Computed values

Crystal & Case & Theory & Remark & Result \\
\hline
bare (110) face of tungsten & tricarbonyl(trimethylenemethane)ruthenium adsorbed on a full inhibitor layer of pyridine (bound by pyridine → C5H4N* + ½ H2; 4.7 per nm²), supercell area of 1.48 nm² & r2SCAN+rVV10 & - & nearest molecule-to-inhibitor H-H distance 2.07 angstrom; height of the precursor Ru atom above the topmost heavy atom of the undisturbed layer 3.3 angstrom; net QTAIM (Bader) charge of the adsorbed species -0.02 e \\
bare (111) face of copper & bis(ethylcyclopentadienyl)ruthenium adsorbed on a full inhibitor layer of butylphosphonic acid (bound by BuPO3H2 → PC4H10O3* + ½ H2; 5.4 per nm²), less one molecule per cell,, supercell area of 1.48 nm² & r2SCAN+rVV10 & the reference layer relaxed to a lower form & nearest molecule-to-inhibitor H-H distance 2.16 angstrom; height of the precursor Ru atom above the topmost heavy atom of the undisturbed layer 2.7 angstrom; net QTAIM (Bader) charge of the adsorbed species 0.01 e \\
bare (0001) face of ruthenium & (cyclopentadienyl)tris(dimethylamido)hafnium adsorbed on a full inhibitor layer of pivalic acid (bound by tBuCOOH → C5H9O2* + ½ H2; 3.8 per nm²), supercell area of 1.57 nm² & r2SCAN+rVV10 & - & nearest molecule-to-inhibitor H-H distance 2.16 angstrom; height of the precursor Hf atom above the topmost heavy atom of the undisturbed layer 3.9 angstrom; net QTAIM (Bader) charge of the adsorbed species 0.01 e \\
amorphous SiO$_{2}$ with 4.1 OH/nm² & (cyclopentadienyl)tris(dimethylamido)hafnium adsorbed on a full inhibitor layer of trimethoxy(propyl)silane (bound by Si(nPr)(OMe)3 + H* → SiC5H13O2* + CH4O; 2.8 per nm²), supercell area of 1.45 nm² & r2SCAN+rVV10 & one patch of a glass that a learned potential made; the slab has a lower form & nearest molecule-to-inhibitor H-H distance 2.17 angstrom; height of the precursor Hf atom above the topmost heavy atom of the undisturbed layer 2.6 angstrom; net QTAIM (Bader) charge of the adsorbed species 0.01 e \\